Simulation summary

Task: estimate the harmonic transition-state theory on rev-vdW-DF2 result for the reaction SiH(CH$_{3}$)$_{3}$* → Si(CH$_{3}$)$_{3}$* + H* on Ru(0001) precovered with 1.3 hfac per nm² (1.59 nm² cell, hfac: hexafluoroacetylacetonate) (remark: this method missed its lab check on clean surfaces' barriers; an adsorbed state may be short-lived; it may split as it lands; no saddle was found on the path; may be too fast, as any rise to the separated fragments isn't counted).
Answer: 200 °C forward rate constant, log10(k/s⁻¹) 12.8, 300 °C forward rate constant, log10(k/s⁻¹) 12.9 and 400 °C forward rate constant, log10(k/s⁻¹) 12.9

Task: estimate the r2SCAN result for an In atom (bonded to 5 O; to 6 O without the defect; 2.47 Å from the defect) at an O vacancy (charge +2; the missing O was bonded to 4 In; nearest metals In at 2.3 Å, In at 2.3 Å, In at 2.5 Å, In at 2.7 Å and Ga at 3.8 Å) in amorphous In-Ga-O with In:Ga = 2:1 (remark: not checked against measurements; a learned potential made the glass; without the cell's charged background, about 0.2 eV higher per unit of positive charge; with the core hole its sign may differ).
Answer: initial-state In 1s core-level binding energy shift relative to the In average in the defect-free film -0.13 eV and initial-state chemical shift of the In 1s XPS binding energy from the same atom's defect-free value -0.19 eV

Task: estimate the PBEsol + non-self-consistent spin-orbit coupling on rescaled r2SCAN geometries result for a suspended (001)-oriented film, 1.28 nm in thickness, of RhSi (space group #62) (16 atomic layers, both faces Si-terminated and cut 0.93 Å above the next Rh layer, 300 K, current along [100]) (remark: not checked against measurements).
Answer: ballistic conductance per unit width at E − E$_{F}$ = -0.2 eV 2.76 G₀/nm, ballistic conductance per unit width at E − E$_{F}$ = -0.1 eV 2.57 G₀/nm, ballistic conductance per unit width at E − E$_{F}$ = +0.1 eV 3.30 G₀/nm and ballistic conductance per unit width at E − E$_{F}$ = +0.2 eV 3.63 G₀/nm

Q: What does HSE06 give for C on Si's site next to a vacancy of O in alpha-quartz SiO2 (space group P3221) (net spin 0 μB at charge +2 and 1 μB at charge +1, in a metastable form at charge +1) (remark: one charge is never the lowest (negative U); an unsure charge correction; such values missed their lab check)?
A: The lattice relaxation energy in charge state +2, starting from the relaxed structure of charge state +1 is 2.67 eV, the Huang–Rhys factor in charge state +2, starting from the geometry of charge state +1 is 47, the accepting-mode phonon energy ħΩ for charge state +2, along the +2/+1 configuration coordinate is 53 meV, the lattice relaxation energy in charge state +1, starting from the relaxed structure of charge state +2 is 2.02 eV, the Huang–Rhys factor in charge state +1, starting from the geometry of charge state +2 is 31 and the accepting-mode phonon energy ħΩ for charge state +1, along the +2/+1 configuration coordinate is 61 meV.

Q: What does PBEsol on HSE06 geometries give for an O vacancy (charge 0; 0.7 Å into the amorphous In3GaZn2O8 from the interface; nearest its centre are In at 1.6 Å, In at 2.2 Å and In at 2.4 Å) in a stack of amorphous HfO2 on amorphous In3GaZn2O8 (remark: atoms' shifts narrowly missed their lab check; one small model of the interface)?
A: The defect-induced chemical shift of the oxygen 1s binding energy (initial state, one atom, lower-valued of 2 environments at 2.8 Å from the defect centre) is 0.08 eV, the defect-induced initial-state O 1s binding-energy shift for one atom 2.8 Å from the defect center (higher-valued of 2 site types at that distance) is 0.20 eV, the initial-state O 1s binding energy shift due to the defect, for a single atom 3.0 Å from the defect centre is 0.20 eV, the initial-state O 1s binding energy shift due to the defect, for a single atom 3.1 Å from the defect centre is 0.00 eV, the defect-induced chemical shift of the oxygen 1s binding energy (initial state, one atom, lower-valued of 2 environments at 3.2 Å from the defect centre) is -0.03 eV and the average initial-state O 1s BE shift due to the defect for the 2 atoms in the higher-valued of 2 groups 3.2 Å from its center is 0.13 eV.

Q: What does ωB97M-V/SMD//B3LYP-D4 with no outer waters give for aqueous [VO(C4H4O6)(OH)(H2O)2] (distorted octahedral, singlet, ligand bound by 1 alcohol O and 1 carboxyl O, protonated at alcohol O and carboxyl O; ligand, in any protonation state: L-tartrate)?
A: The HOMO energy level (E$_{HOMO}$) is -10.287 eV, the ε$_{LUMO}$ (orbital may be diffuse) is -1.022 eV, the continuum solvation energy is -188.3 kJ/mol and the molecular dipole moment is 16.91 D.

Task: estimate the r2SCAN+rVV10 result for polar orthorhombic (Pca21) HfO2 with S on 1.56% of the anion sites (stress-free, Hf32O63S cell) (remark: not checked against measurements).
Answer: lattice constant a 5.248 Å, lattice constant b 5.037 Å and lattice parameter c 5.051 Å

Q: What does HSE06 give for As on C's site next to interstitial H in C (space group Fd-3m) (net spin 1 μB at charge +1 and 0 μB at charge 0, in a metastable form at charge +1) (remark: the pair isn't bound at some charges)?
A: The mass-weighted lattice relaxation ΔQ between the +1 and 0 charge states is 0.98 amu^½ Å and the maximum atomic displacement between charge states +1 and 0 is 0.10 Å.

Task: estimate the RPBE result for Cl diffusion along the coincidence interface of Cu(111) with N-terminated wurtzite AlN(000-1) (matched at 13:9 surface cells, rotated by 13.9°, AlN strained by -2.2% and -2.2%) (remark: the same calculation in r2SCAN missed its lab check; an idealized interface; the cell's two interfaces act on each other across the thin layer).
Answer: activation energy for diffusion along [$\bar{1}$01] (including any defect formation energy) 0.61 eV, activation energy for diffusion along [1$\bar{2}$1] (including any defect formation energy) 0.61 eV, change in diffusion activation energy from bulk to boundary (direction of lowest activation energy) -0.64 eV and effective boundary activation energy with segregation, Q$_{gb}$ + E$_{seg}$, minus the bulk activation energy (lowest-Q direction) -1.97 eV

Q: What does PBEsol + Kubo-Greenwood give for randomly distributed Al vacancies in AlRu (space group #221) (2.8 per 100 lattice sites, or 6% of the Al sites, begun with parallel moments, atoms at rest, averaged over directions) (remark: relaxed without spin)?
A: The residual electrical resistivity of the up-spin subband alone (initial moments taken as spin up) is 34 micro-ohm cm and the residual electrical resistivity of the down-spin subband alone (initial moments taken as spin up) is 34 micro-ohm cm.

Q: What does r2SCAN give for amorphous Ti$_{38}$B$_{25}$N$_{37}$ with one added La atom (relaxed from the largest voids, mean over sites) (remark: not checked against measurements; a learned potential made the glass)?
A: The incorporation energy with respect to bulk La is -0.15 eV.

Task: estimate the PBEsol ΔSCF on r2SCAN geometries result for Li on Ga's site next to Sn on Ga's site in wurtzite GaN (space group P63mc) (charge -1, atom: Li with 4 N at 2.00 to 2.05 Å, part of the defect) (remark: such values missed their lab check, which had only other elements).
Answer: Li 1s core-level shift with respect to Li_Ga in the -2 charge state 0.41 eV

Q: What does PBE0-D3(BJ)//ωB97X-D3(BJ) give for gaseous Ir(PH2)F5 (remark: spin-contaminated; a ground state's spin is unsure; a species has a lower, rearranged form; strong spin-orbit coupling is left out)?
A: The energy of the quartet relative to the doublet is 0.7 kJ/mol.

Q: What does r2SCAN+rVV10 on rescaled r2SCAN geometries give for an interstitial oxygen atom in Mo$_{2}$C (space group #60) (under 1 bar each of H2O and H2, if no compound forms) (remark: not checked against measurements; the lowest interstitial has a host atom off its site, which may take a high barrier to reach; in the undisturbed crystal it would dissolve less, bind to vacancies more strongly and perhaps move faster)?
A: The log10 of the oxygen solubility (atoms per host atom) at 100 °C is -26.4, the log10 of the oxygen solubility (atoms per host atom) at 400 °C is -15.7 and the log10 of the oxygen solubility (atoms per host atom) at 800 °C is -10.5.

Task: estimate the r2SCAN result for an O vacancy holding two H (charge +1; as H2; the missing O was bonded to 2 Ga and 2 Zn; nearest metals Ga at 2.2 Å, Ga at 2.3 Å, Zn at 2.3 Å, Zn at 2.4 Å and Zn at 3.4 Å) in amorphous Ga-Zn oxide (Ga:Zn = 2:1) (remark: not checked against measurements; a learned potential made the glass; this form is never the stable one in HSE06).
Answer: standard deviation of the full EPR spectrum due to In, Ga and H hyperfine splittings 51.5 mT, standard deviation of the full EPR spectrum due to In, Ga and H hyperfine splittings excluding the largest-contributing nucleus 6.0 mT and participation ratio (PR) of the spin density as a fraction of a roughly 170-atom cell 0.056

Q: What does DD-r2SCAN give for Al on Hf's site next to a vacancy of O in monoclinic HfO2 (space group P21/c) (on the O site with 3 Hf neighbours at a mean 2.08 Å, net spin 1 μB at charge 0 and 0 μB at charge -1, in a metastable form at charge -1) (remark: such barriers missed their lab check, and real ones can be far lower)?
A: The height of the crossing point above the initial-state minimum in the configuration coordinate diagram, electron capture at q = 0 is 0.02 eV and the Marcus electron-capture barrier, q = 0 is 0.01 eV.

Task: estimate the r2SCAN result for a manganese dopant on a hafnium site in hafnon (HfSiO$_{4}$) (net spin 4 μB at charge -1 and 5 μB at charge -2).
Answer: mass-weighted lattice relaxation ΔQ between the -1 and -2 charge states 2.68 amu^½ Å and maximum atomic displacement between charge states -1 and -2 0.17 Å

Q: What does PBEsol give for non-polar orthorhombic Hf$_{0.75}$Zr$_{0.25}$O$_{2}$ (space group Pbcn) doped with 3.12 cat.% Mg and charge-balanced by oxygen vacancies on 1.56% of oxygen sites (stress-free, one quasi-random Hf23Zr8MgO63 cell) (remark: not checked against measurements)?
A: The relative energy with respect to the ferroelectric Pca2_1 phase is 83.1 meV per formula unit.

Q: What does PBEsol give for randomly placed Zn atoms on Ta sites in Ta (space group Im-3m) (12.0 per 100 lattice sites)?
A: The shortest Zn–Zn distance is 2.61 Å, the d$_{min}$(Zn–Ta) is 2.68 Å and the shortest Ta–Ta distance is 2.70 Å.

Q: What does r2SCAN+rVV10 give for ferroelectric orthorhombic (Pca2_1) Hf$_{0.5}$Zr$_{0.5}$O$_{2}$(111) sandwiched between short-circuited Ir(111) electrodes (6 cation planes thick, ordered alloy, fcc Ir strained to fit the film, abrupt single-domain model, polarization counted from cubic fluorite, with 1/2 O added and 1/2 H added for each outermost cation at its top interface, polarized away from the top interface, at the interface that the polarization points away from) (remark: not checked against measurements)?
A: The surface density of contacts between the film's Zr and the electrode's Ir is 4.4 per nm², the shortest contact distance between film Zr and electrode Ir atoms is 3.77 Å and the mean separation of film Zr and electrode Ir atoms in contact across the interface is 3.78 Å.

Q: What does HISS + transition-state theory with r2SCAN prefactors give for Cl occupying the oxygen site in a-InGaZnO$_{4}$ cooled from the melt at 270 K/ps (mean over sites) (remark: a learned potential made the glass; not checked against measurements; a lower hop is often missed; one hop doesn't show how mobile it is)?
A: The log10 ν for the lowest-barrier Cl move to another site, ν in s⁻¹, q = +1, at 100 °C is -11.5, the log10 ν for the lowest-barrier Cl move to another site, ν in s⁻¹, q = +1, at 250 °C is -4.4 and the log10 ν for the lowest-barrier Cl move to another site, ν in s⁻¹, q = +1, at 400 °C is -0.5.

Q: What does ωB97M-V//ωB97X-D3(BJ) give for WO(OH)3F + H2O → WO(OH)4 + HF (gas-phase protonolysis) (remark: this method missed its lab check on transition metals' reaction enthalpies)?
A: The enthalpy of reaction at 298 K is 47.3 kJ/mol, the molar Gibbs energy change on reaction at 100 °C and a pressure of 1 bar is 48.3 kJ/mol, the molar Gibbs energy change on reaction at 200 °C and a pressure of 1 bar is 48.5 kJ/mol, the molar Gibbs energy change on reaction at 300 °C and a pressure of 1 bar is 48.6 kJ/mol and the molar Gibbs energy change on reaction at 400 °C and a pressure of 1 bar is 48.6 kJ/mol.

Q: What does PBEsol give for GB diffusion of Zn in the Σ5 (210)[001] symmetric tilt GB of fcc Ir (remark: the same calculation in r2SCAN missed its lab check)?
A: The segregation energy from the energetically most favorable site in bulk iridium (negative if exothermic) is -0.24 eV.

Task: estimate the HSE06 on r2SCAN geometries result for a Ga atom (neighbours O at 1.77, 1.83, 1.86 and 1.88 Å; nearest metal Ga at 3.03 Å; 2.3 Å from the defect) at interstitial H (charge +1; as a hydroxyl; nearest metals Ga at 2.3 Å, Zn at 2.5 Å, In at 2.6 Å, Ga at 3.0 Å and In at 3.2 Å) in a-InGaZnO (In:Ga:Zn = 2:3:1) (remark: such values missed their lab check; a learned potential made the glass).
Answer: ⁷¹Ga quadrupolar coupling constant C_Q -12.8 MHz and asymmetry parameter η of the electric field gradient tensor 0.30